Hf1 Si3 Ti2 V2 (#47) by PET-OMat-S (machine-learned potential) -> lowest zone-centre optic mode frequency (negative when imaginary) 91.84 1/cm
CoAgZn2 (P4/mmm), +1% biaxial strain in the (001) plane, other dimensions held by DFT-PBE -> lowest zone-centre optic mode frequency (negative when imaginary) 86.96 1/cm